Compound, System, Functional, Remark, E(+2/+1) − E_V in terms of the 4H-SiC valence band edge [eV]
Si_C near the nitrided SiO₂/4H-SiC(11-20) interface, "5.3 Å into the 4H-SiC from interface 2, at a site bonded to 4 Si", r2SCAN, one site in one model; one charge is only metastable; the same calculation in HSE06 missed its lab check, -0.39